DFT results

We ran HSE06 on r²SCAN geometries on a Ga atom (bonded to 4 O at 1.83 to 1.86 Å) in melt-quenched amorphous InGaZnO₄ (quench rate 3 K/ps) (defect-free, quenched sample 1) (remark: such values missed their lab check; a learned potential made the glass) and found that its ⁷¹Ga C_Q is -17.8 MHz.
We ran a collision-limit estimate on ωB97M(2)//PBE0-D3(BJ) on the gas-phase reaction Ti(NMe2)3(dmp) → Ti(NMe2)3 + dmp (dmp: 3-dimethylaminopropyl) (remark: not checked against measurements) and found that its log10(k∞,max/s⁻¹) at 200 °C is -9.8, its log10(k∞,max/s⁻¹) at 300 °C is -4.3 and its log10(k∞,max/s⁻¹) at 400 °C is -0.4.
We ran r²SCAN+rVV10 on the etch step *ReBr2 + *Br → ReBr3(g) (the Re is an adatom, and takes Br from the terrace) on Re(0001) with 3.8×10¹⁴ Br/cm² on its terrace (1.05 nm² cell) (remark: other bonds change too) and found that its zero-point vibrational energy correction to the activation barrier is -0.02 eV.
When fcc Cu(100) under a thin melt-quenched Cu2O layer (layer of 38 atoms per nm², mean of 2 samples, 102 Å² surface cell) is calculated with PBEsol + Boltzmann transport (remark: the same calculation in r2SCAN missed its lab check; a learned potential made the layer), the 1 − p, with p the Fuchs specularity parameter (0 for specular reflection) is 0.758 and the thickness-normalised excess resistivity Δρ·d for one surface of a thick film is 8.70 μΩ cm nm.
We ran DFT-PBEsol on a single Ti adatom at an A step (with a square microfacet) of Ru(0001) (remark: the same calculation in r2SCAN+rVV10 missed its lab check on metal adatoms) and found that its adatom binding energy at the foot of the step, relative to the free atom (negative if bound) is -7.501 eV.
When Hf₀.₅Zr₀.₅O₂:Lu (Pca2₁, 18.8% cation-site substitution, 4.69% of O sites vacant for charge balance) (stress-free, one quasi-random Hf13Zr13Lu6O61 cell) is calculated with r²SCAN+rVV10 (remark: not checked against measurements; the polar phase is strongly distorted), the tr(ε∞)/3 is 4.68.
We ran transition-state theory on rev-vdW-DF2//r²SCAN+rVV10 (no better than guessing on published processes) on the initial uptake of bis(cyclopentadienyl)ruthenium after the inhibitor butylphosphonic acid (100 Pa; a layer with a one-molecule gap in each cell wherever it stays, which leaves SiOCH with none) on uncovered Ru(0001) compared with a SiOCH surrogate, methylated amorphous SiO₂ carrying 2.8 Si-bound CH₃ and 1.4 OH per nm² (precursor at 10 Pa) (remark: this method missed its lab check on sticking probabilities; first steps on ideal surfaces, not a film's selectivity; one patch of a glass that a learned potential made; the slab may have a lower form; this approach missed its lab check on selectivity; uptake on Ru(0001) is rough; uptake on SiOCH may be too low) and found that its orders of magnitude by which uptake on Ru(0001) is faster than on SiOCH at 150 °C is 0.3 and its orders of magnitude by which uptake on Ru(0001) is faster than on SiOCH at 250 °C is -0.7.
When an O atom (bonded to 4 Zn at 1.91 to 2.07 Å) in In-Zn-O in the amorphous phase (In:Zn at. ratio 1:3) (defect-free, quenched sample 3) is calculated with HSE06 on r²SCAN geometries (remark: such values missed their lab check; a learned potential made the glass), the ¹⁷O quadrupole coupling constant (C_Q) is 1.58 MHz.
We ran LAK on r²SCAN geometries on an O atom (bonded to 2 Ga and 1 Zn; 2.72 Å from the defect) at an O vacancy holding two H (charge +2; as one H on metal and a hydroxyl; the missing O was bonded to 1 Ga and 3 Zn; nearest metals Ga at 1.9 Å, Zn at 1.9 Å, Zn at 2.1 Å, Zn at 2.8 Å and Zn at 3.3 Å) in Ga-Zn-O in the amorphous phase (Ga:Zn at. ratio 1:2) (remark: such values missed their lab check; a learned potential made the glass) and found that its ¹⁷O quadrupole coupling constant (C_Q) is 4.55 MHz.
We ran optB88-vdW//r²SCAN+rVV10 on the reaction [S]* + HfCl4 → Cl* + [S]HfCl3* at a full inhibitor layer of butanethiol (bound by BuSH → C4H9* + S* + ½ H2; 2.7 per nm²) on pristine W(110) (1.48 nm² cell) (remark: not checked against measurements) and found that its energy of the adsorbed products relative to the separated reactants is -0.71 eV and its E(separated products) − E(separated reactants) is 3.82 eV.
When a surface Al atom (bonded to 9 Al, and to W of the adsorbate; level with the adsorbate-free surface's top heavy atom; Al-Al 2.78 to 2.86 Å, Al-adsorbate W 3.11 Å) beside reacted WF6 (split into F5W (on Al) and F (on Al)) on bare Al(111) (coverage 0.91 per nm²) is calculated with PBEsol ΔSCF on r²SCAN+rVV10 geometries (remark: its lab check passed, but had no case like this; other products may be lower), the binding energy Eb of the aluminum 2p3/2 level with respect to the Fermi energy after calibration to one experimental line is 72.59 eV and the ΔBE(Al 2p3/2) vs. the substrate peak is -0.05 eV.
When fcc iridium (100) surface with one adsorbed carbon atom per cell (118 Å² surface cell) is calculated with DFT-r2SCAN, the average interfacial Ir-C bond length (added atoms to substrate) is 2.13 Å.